Simulation summary

With r²SCAN, we obtain for oxygen substituting for nitrogen (O(N)) in antiferroelectric sodium cyanide (1 in 16) a ΔE_sub of -0.1 eV.
Calculations on yttrium substituting for hafnium (Y(Hf)) in ScHfP2 (I41/amd) (1 in 8) with PET-OMat-S (machine-learned potential) yield a ΔE_sub of -0.6 eV.
Calculations on hafnium substituting for lanthanum (Hf(La)) in LaRu2AlO6 (Pmn21) (1 in 4) with HSE yield a ΔE_sub of -1.2 eV.
Calculations on copper substituting for cadmium (Cu(Cd)) (next to 4 Se) in ordered Cd0.8Hg0.2S0.6Se0.4 (Cm) (1 in 12) with mBEEF (remark: doubtful: it includes the strain energy of another functional's geometry) yield a ΔE_sub of 1.6 eV.
With SG4, we obtain for Sc substituting for Ta (site 2 of 3) in ZrTaC2 (P3m1) (1 in 9) (remark: doubtful: it includes the strain energy of another functional's geometry) a ΔE_sub of -0.2 eV.
With HSE, we obtain for cadmium substituting for copper (Cd(Cu)) in La2Cu2O5 (Pbam) (1 in 8) (remark: doubtful: it includes the strain energy of another functional's geometry) a ΔE_sub of -0.1 eV.
Calculations on Lu substituting for Y in YNi2Zn3 (P6/mmm) (1 in 6) with HSE yield a ΔE_sub of 0.1 eV.
Calculations on tin substituting for selenium (Sn(Se)) (next to 2 Cu and 2 Ge) in orthorhombic copper germanium selenide (1 in 15) with BEEF-vdW (remark: doubtful: it includes the strain energy of another functional's geometry) yield a ΔE_sub of 0.7 eV.
Calculations on Ni substituting for Al in Fe2CoAl4 (I4/mmm) (1 in 16) with HSE yield a ΔE_sub of 2.2 eV.
With r²SCAN, we obtain for W substituting for Ta (next to 6 Al and 6 Ta) in Ta2Al (I41/amd) (1 in 16) a ΔE_sub of 0.7 eV.
With GGA-PBEsol, we obtain for Re substituting for Ta in TaVO5 (Pnma) (1 in 4) (remark: doubtful) a ΔE_sub of 5.0 eV.
With HSE06+D3(BJ), we obtain for tellurium substituting for sulfur (Te(S)) in 1T-tin disulfide (1 in 18) (remark: doubtful: it includes the strain energy of another functional's geometry) a ΔE_sub of 1.0 eV.
With PET-MAD-S 1.6 (machine-learned potential), we obtain for radium substituting for potassium (Ra(K)) in K2AgCuTe2 (P-6m2) (1 in 8) a ΔE_sub of -0.6 eV.
With r²SCAN, we obtain for lead substituting for indium (Pb(In)) in Mg3Au2In (Pmc21) (1 in 4) a ΔE_sub of 0.4 eV.
With r²SCAN, we obtain for W substituting for Sc in Heusler ScPd2Sn (Fm-3m) (1 in 8) a ΔE_sub of 4.1 eV.
With PET-MAD-S 1.6 (machine-learned potential), we obtain for niobium substituting for vanadium (Nb(V)) in VSiSb (P4/nmm) (1 in 8) a ΔE_sub of -0.4 eV.
Calculations on copper substituting for niobium (Cu(Nb)) in Ba3SrNb2O9 (P-3m1) (1 in 4) with GGA-PBEsol yield a ΔE_sub of 10.8 eV.
Calculations on germanium substituting for aluminum (Ge(Al)) (site 2 of 2) in Zn3Al2Sn3N8 (P-4) (1 in 4) with HSE (remark: doubtful: it includes the strain energy of another functional's geometry) yield a ΔE_sub of 3.0 eV.
With HSE06+D3(BJ), we obtain for oxygen substituting for sulfur (O(S)) (site 1 of 2) in ordered ZrS0.5Se1.25Te0.25 (P3m1) (1 in 6) a ΔE_sub of -1.8 eV.
Calculations on silver substituting for iridium (Ag(Ir)) in IrIn6 (P4/mmm) (1 in 4) with MACE-MPA-0 (machine-learned potential) yield a ΔE_sub of 0.5 eV.
Calculations on iodine substituting for tellurium (I(Te)) (site 1 of 2) in SrCa5Te6 (C2/m) (1 in 18) with GGA-PBEsol (remark: doubtful) yield a ΔE_sub of 0.3 eV.
With r²SCAN, we obtain for fluorine substituting for oxygen (F(O)) (site 2 of 3) in Ba2SrTaO6 (P21/c) (1 in 24) a ΔE_sub of -3.9 eV.
Calculations on Cu substituting for Au in La2AuGa7 (P-4m2) (1 in 4) with PET-OMAD-S (machine-learned potential) yield a ΔE_sub of 0.6 eV.
With PET-OMat-S (machine-learned potential), we obtain for P substituting for Te (site 1 of 2) in Y6ZnTe3S2 (C2/m) (1 in 9) a ΔE_sub of -0.3 eV.